First-principles data

| formula | space group | case | method | remark | result |
|---|---|---|---|---|---|
| bare TiN(100) surface | - | reaction Ru(EtCp)(dmpd) → Ru(dmpd)* + EtCp* (Ru(EtCp)(dmpd) = (2,4-dimethylpentadienyl)(ethylcyclopentadienyl)ruthenium) at a full inhibitor layer of butylphosphonic acid (bound by BuPO3H2 → PC4H10O3* + ½ H2; 5.6 per nm²), less one molecule per cell,, simulation cell cross-section 1.78 nm² | r2SCAN+rVV10 | not checked against measurements; a surface atom is drawn up, over an unknown barrier; its electronic state is in doubt; the top may be a constrained point on the way into the layer | TS energy relative to separated reactants 7.71 eV; ΔE_TS = E_TS(with inhibitor) − E_TS(without inhibitor), best site on each surface 7.44 eV |
| 2H-molybdenum(IV) selenide | - | interstitial Zn | r2SCAN+rVV10 | the spin is unsure; a lower state may be missing | number of unpaired spins in charge state +2 0.0; number of unpaired spins in charge state +1 1; number of unpaired spins in charge state 0 0.0; local magnetic moment on the Zn atom in charge state +1, within its PAW sphere 0.13 μB |
| cubic aluminum monophosphide | - | F at the P position, zero net charge, vacancy-interstitial-type complex with fluorine off-center, concentration 1x10^20 cm^-3 | r2SCAN + T-matrix and Boltzmann transport | this method missed its lab check | phonon thermal conductivity at 200 K 60.0 W m-1 K-1; phonon thermal conductivity at 400 K 34.6 W m-1 K-1; phonon thermal conductivity at 600 K 25.4 W m-1 K-1 |
| attack of HF(aq) that breaks the Si–N bond of SiH(OH)2-NHSiH3 (a cluster representing silicon nitride) | - | 3 additional explicit waters, etchant concentration 1 mol/L, associative mechanism, alternative to the lowest-energy path located | ωB97M-V/C-PCM//B3LYP-D4 | this method missed its lab check; ωB97M-V's Si-N barriers are far below those from measured etch rates | largest free energy barrier at 25 °C measured from the reactants or any preceding minimum 64.4 kJ/mol |
| the reaction PO* → O* + P* on Al/Ir-terminated IrAl(110) | - | - | RPBE//rev-vdW-DF2 | not checked against measurements | ΔE_rxn (species adsorbed separately) 0.11 eV |
| monoclinic HfO2(001)/amorphous SiO2 stack | - | O atom (bonded to 2 Hf at 1.93 to 1.96 Å with an angle of 121°; 5.2 Å from the defect's centre; 0.3 Å into the monoclinic HfO2 from the interface) at interstitial H (charge -1; 1.3 Å into the amorphous SiO2 from the interface) in a stack | r2SCAN ΔSCF on HSE06 geometries | atoms' shifts narrowly missed their lab check; one small model of the interface | shift in the oxygen 1s binding energy from its average in the interior of the monoclinic HfO2 in the structure without the defect -1.02 eV |
| Hf(NEtMe)4 adsorbed on bare Si(100), with buckled dimers (p(2×2)) | - | coverage 0.42 per nm², intact | r2SCAN+rVV10 | - | shortest adsorbate–surface Hf–Si distance 2.98 Å; shortest adsorbate–surface N–Si distance 1.85 Å; largest change in d(Hf–N) from the free to the adsorbed molecule 0.362 Å; largest change in d(C–N) from the free to the adsorbed molecule 0.050 Å; largest change in d(C–H) from the free to the adsorbed molecule -0.014 Å |
| clean copper (111) surface | - | reaction HfCp(NMe2)3 → C11H22HfN3* + H* (by C-H scission; HfCp(NMe2)3 = (cyclopentadienyl)tris(dimethylamido)hafnium) at a full inhibitor layer of pyrrole (bound by pyrrole → C4H4N* + ½ H2; 4.0 per nm²), less one molecule per cell,, simulation cell cross-section 1.48 nm² | r2SCAN+rVV10 | - | r‡(C–H) for the reacting atoms 1.73 Å; r‡(H–Cu) for the reacting atoms 2.10 Å; r‡(C–Cu) for the reacting atoms 3.12 Å |
| MoN (molybdenum mononitride) | Pnma, orthorhombic | interstitial Co diffusion, a > c > b | DFT-r2SCAN | not checked against measurements; the perfect host can distort, which makes this less sure | E_m along [010] 3.05 eV; activation energy for migration in three dimensions 3.21 eV; dissolution energy of Co at the rate-limiting saddle point (reference: bulk cobalt) 7.34 eV |
| a-Al2O3 | - | one Kr atom, at the saddle point of the hop through one cell's limiting aperture, a ring window of 5 Al and 5 O atoms, centered 1.56 Å from the closest atom of the undeformed glass, nearest contact Kr–O 2.46 Å | r2SCAN+rVV10 | a learned potential made the glass; bonds of the glass change; one of the path's saddles is unconfirmed, so the barrier may be too low; a lower path may be missing; the top is approximate, as no saddle converged | highest harmonic frequency from the guest-only partial Hessian 240 cm⁻¹; 2nd highest harmonic frequency from the guest-only partial Hessian 190 cm⁻¹ |
| Cl_O defect in a-Ga-Zn-O (Ga/Zn = 1/5) | - | charge -1, as a chloride ion, with two electrons trapped near it, with Cl bonded to Zn at 2.31 Å, Zn at 2.31 Å, Zn at 2.43 Å, Zn at 2.72 Å | DFT-r2SCAN | a learned potential made the glass; in a larger cell the conduction band may take its electrons; the ion has left its site, so it's more like an interstitial near a neutral vacancy | highest harmonic vibrational frequency of the defect atoms (host fixed) 278 cm⁻¹; q_Bader of that Cl -0.66 e |
| P-doped Ge (Fd-3m, 2.0×10²⁰ cm⁻³, 0.463 at.% substitutional P) | - | neutral dopants in a periodic supercell, undoped r2SCAN lattice parameters, without SOC, CBM taken at L | DFT-r2SCAN | not checked against measurements; the sampled k-points may miss some valleys | height of the Fermi level above the conduction band bottom in the undoped crystal with the same free-electron density and a uniform neutralising background 0.211 eV |
| amorphous SiO2 on amorphous InGaZnO4 (model 2) | - | In atom (bonded to 1 N at 2.12 Å and 5 O at 2.13 to 2.31 Å; bonded to the added N; 1.8 Å into the amorphous InGaZnO4 from the interface) at N on O's site with added H (charge 0; 0.6 Å into the amorphous InGaZnO4 from the interface) in a stack | r2SCAN ΔSCF on HSE06 geometries | atoms' shifts narrowly missed their lab check; one small model of the interface | In 3d core-level shift with respect to the mean binding energy in the interior of a-InGaZnO4 without the defect -0.01 eV |
| pyridine adsorbed on Ir(111), with a quarter layer of O in fcc hollows (2×2) | - | molecularly adsorbed at 0.98 per nm² | r2SCAN+rVV10 | at best metastable, as a reacted form is lower in r2SCAN+rVV10 | shortest adsorbate–surface N–Ir distance 2.13 Å; largest change in d(C–N) from the free to the adsorbed molecule 0.014 Å |
| monoclinic HfO2 | P21/c | interstitial N next to interstitial N, charge +1, spin 1/2, about C1 symmetry, nucleus: Hf with 7 O at 2.08 to 2.30 Å and 1 N at 2.39 Å, 3.27 Å from the atom with the most spin | DFT-HSE06 | this charge is never the stable one; the isotropic part lacks core polarization | ¹⁷⁷Hf HFC principal value A_ii (lowest in magnitude) -3.23 MHz; ¹⁷⁷Hf A-tensor eigenvalue of intermediate magnitude -7.44 MHz; ¹⁷⁷Hf principal hyperfine coupling constant (largest in magnitude) -7.71 MHz |
| Si(001)-(2×1)-H surface | - | reaction SnH4(g) + H* → SnH3* + H2(g) (exchange with a surface group; the two bonds swap partners) at a surface Ge atom next to Si, periodic surface cell, 2.36 nm² | r2SCAN+rVV10 | not checked against measurements | activation barrier from the adsorbed state 1.80 eV; transition state energy with respect to the isolated reactants 1.58 eV; E_a,rev (from adsorbed products) 2.27 eV; E_a,overall incl. desorption (largest energy increase from any state to a later one) 1.80 eV |